Computed values

With r²SCAN, we obtain for Mn4Na3O8 (No. 12) a ρ of 4.28 g/cc and a crystal binding energy relative to isolated atoms of 4.61 eV/atom.

Calculations on AgLiGeO3 (No. 4) with GGA-PBE yield a ρ of 5.05 g/cc, an energy above the lowest-energy combination of other phases of 23 meV per atom and a crystal binding energy relative to isolated atoms of 4.26 eV/atom.

With GGA-PBE, we obtain for PbBi2Se4 (R-3m) a ρ of 7.11 g/cc, an energy above the lowest-energy combination of other phases of 1 meV per atom and a crystal binding energy relative to isolated atoms of 3.08 eV/atom.

With r²SCAN, we obtain for PbK6 (No. 148) a ρ of 1.55 g/cc and a crystal binding energy relative to isolated atoms of 1.17 eV/atom.

With r2SCAN+U, we obtain for TlFeSe2O8 (No. 150) a ρ of 4.79 g/cc and an energy above the lowest-energy combination of other phases of 50 meV per atom.

Calculations on LaC4 (C2/m) with r²SCAN yield a ρ of 4.87 g/cc, an energy above the lowest-energy combination of other phases of -25 meV per atom, a crystal binding energy relative to isolated atoms of 7.10 eV/atom and a density of states at the Fermi level of 0.27 per eV per atom.

Calculations on Sr2InReO6 (P21/c) with r²SCAN yield a ρ of 7.20 g/cc, an energy above the lowest-energy combination of other phases of 37 meV per atom and a crystal binding energy relative to isolated atoms of 5.45 eV/atom.

Calculations on Tl3HgTeO5 (P-1) with r2SCAN+rVV10 yield a ρ of 8.88 g/cc and a crystal binding energy relative to isolated atoms of 3.32 eV/atom.

Calculations on alpha-silver difluoride (No. 61) with rev-vdW-DF2 yield a ρ of 5.65 g/cc. Experiment gives it a density of 5.942 g/cm³ (293 K).

Calculations on Nd3HO4 (No. 51) with r²SCAN yield a ρ of 7.09 g/cc and an energy above the lowest-energy combination of other phases of 55 meV per atom.

Calculations on La3Nb2N6 (I4/mmm) with GGA-PBE yield a ρ of 6.77 g/cc, an energy above the lowest-energy combination of other phases of -183 meV per atom, a crystal binding energy relative to isolated atoms of 6.63 eV/atom and a density of states at the Fermi level of 0.20 per eV per atom.

With GGA-PBE, we obtain for Co4Fe3Nb (No. 229) a ρ of 8.41 g/cc, an energy above the lowest-energy combination of other phases of 133 meV per atom, a crystal binding energy relative to isolated atoms of 5.21 eV/atom and a density of states at the Fermi level of 1.00 per eV per atom.

Calculations on trirutile magnesium antimonate with r²SCAN yield a ρ of 5.99 g/cc, an energy above the lowest-energy combination of other phases of -145 meV per atom and a crystal binding energy relative to isolated atoms of 4.60 eV/atom. Experiment gives MgSb2O6 (P42/mnm) a density of 5.7 g/cm³ (bystromite).

With r²SCAN, we obtain for HfTlLiSe3 (No. 63) a ρ of 7.09 g/cc, an energy above the lowest-energy combination of other phases of 29 meV per atom and a crystal binding energy relative to isolated atoms of 4.19 eV/atom.

With r²SCAN, we obtain for CrFeNiO4 (No. 74) a ρ of 5.41 g/cc, an energy above the lowest-energy combination of other phases of -37 meV per atom and a crystal binding energy relative to isolated atoms of 5.32 eV/atom.

With r2SCAN+rVV10, we obtain for carbon nitride (No. 160) a ρ of 2.23 g/cc and a crystal binding energy relative to isolated atoms of 5.78 eV/atom. Experimentally, C3N4 (cubic (c-C3N4), primitive) has a density of 2.62 g/cm³ (X-ray density, recovered to ambient, X-ray diffraction).

With GGA-PBE, we obtain for ScVRe (Imma) a ρ of 9.25 g/cc, an energy above the lowest-energy combination of other phases of 33 meV per atom, a crystal binding energy relative to isolated atoms of 5.98 eV/atom and a density of states at the Fermi level of 1.45 per eV per atom.

With r²SCAN, we obtain for Sn6NiLu2 (No. 65) a ρ of 8.86 g/cc, a crystal binding energy relative to isolated atoms of 4.05 eV/atom and a density of states at the Fermi level of 0.31 per eV per atom.

With r2SCAN+rVV10, we obtain for LaNa3I3Br3 (No. 8) a ρ of 3.91 g/cc and a crystal binding energy relative to isolated atoms of 3.38 eV/atom.

Calculations on rubidium arsenide (No. 194) with r2SCAN+rVV10 yield a ρ of 3.30 g/cc, an energy above the lowest-energy combination of other phases of -76 meV per atom and a crystal binding energy relative to isolated atoms of 1.81 eV/atom.

Calculations on Al8Fe4Mg (No. 139) with r²SCAN yield a ρ of 4.13 g/cc, an energy above the lowest-energy combination of other phases of 9 meV per atom, a crystal binding energy relative to isolated atoms of 4.00 eV/atom and a density of states at the Fermi level of 0.42 per eV per atom.

Calculations on TlMnAs (No. 139) with r²SCAN yield a ρ of 6.72 g/cc, an energy above the lowest-energy combination of other phases of 19 meV per atom, a crystal binding energy relative to isolated atoms of 3.02 eV/atom and a density of states at the Fermi level of 0.02 per eV per atom.

Calculations on dicalcium ferrite (No. 46) with GGA-PBEsol yield a ρ of 4.17 g/cc. Experiment gives Ca2Fe2O5 (Pnma) a density of 4.026 g/cm³ (X-ray density, X-ray diffraction).

Calculations on BiYO2Cl2 (No. 99) with r2SCAN+rVV10 yield a ρ of 6.34 g/cc, an energy above the lowest-energy combination of other phases of 6 meV per atom and a crystal binding energy relative to isolated atoms of 5.02 eV/atom.

With r²SCAN, we obtain for MnCuSeI (No. 9) a ρ of 5.09 g/cc, an energy above the lowest-energy combination of other phases of 85 meV per atom and a crystal binding energy relative to isolated atoms of 3.25 eV/atom.

Calculations on TlC19F5 (P1) (no spin) with r2SCAN+rVV10 yield a ρ of 3.21 g/cc and a crystal binding energy relative to isolated atoms of 6.66 eV/atom.

Calculations on Sn4Ir (No. 142) with r²SCAN yield a ρ of 9.55 g/cc, an energy above the lowest-energy combination of other phases of 29 meV per atom, a crystal binding energy relative to isolated atoms of 4.18 eV/atom and a density of states at the Fermi level of 0.33 per eV per atom.

Calculations on Cs3Bi2Br9 (P-3m1) with r2SCAN+rVV10 yield a ρ of 4.82 g/cc, an energy above the lowest-energy combination of other phases of -19 meV per atom and a crystal binding energy relative to isolated atoms of 2.91 eV/atom. When Cs3Bi2Br9 (P-3m1) is measured, the density is 4.65 g/cm³.

With r²SCAN, we obtain for elpasolite CuNaRb2F6 a ρ of 4.23 g/cc and a crystal binding energy relative to isolated atoms of 3.77 eV/atom.

Calculations on RhLi2 (No. 225) with r²SCAN yield a ρ of 4.10 g/cc, an energy above the lowest-energy combination of other phases of 627 meV per atom, a crystal binding energy relative to isolated atoms of 2.37 eV/atom and a density of states at the Fermi level of 0.58 per eV per atom.

Calculations on (CH4N2)(C2N2S4) (No. 1) with r2SCAN+D3 yield a ρ of 1.62 g/cc.

Calculations on LiVTe2O9 (P-1) with r2SCAN+U yield a ρ of 4.61 g/cc.